HSE06 on r2SCAN geometries gives the 24 In atoms in amorphous In-Ga oxide (In:Ga = 1:2) (defect-free, quenched sample 3) (remark: such values missed their lab check, which had only other elements; a learned potential made the glass) a mean size of the quadrupole coupling C_Q of ¹¹⁵In (over all) of 236 MHz, a mean size of the quadrupole coupling C_Q of ¹¹⁵In (over the 9 bonded to 5 O) of 236 MHz and a mean size of the quadrupole coupling C_Q of ¹¹⁵In (over the 14 bonded to 6 O) of 245 MHz. r2SCAN predicts that the 12 In atoms in amorphous indium gallium zinc oxide with an atomic ratio of In:Ga:Zn = 1:4:1 (defect-free, quenched sample 7) (remark: such values missed their lab check, which had only other elements; a learned potential made the glass) has a mean size of the quadrupole coupling C_Q of ¹¹⁵In (over all) of 182 MHz, a mean size of the quadrupole coupling C_Q of ¹¹⁵In (over the 6 bonded to 5 O) of 170 MHz and a mean size of the quadrupole coupling C_Q of ¹¹⁵In (over the 6 bonded to 6 O) of 194 MHz.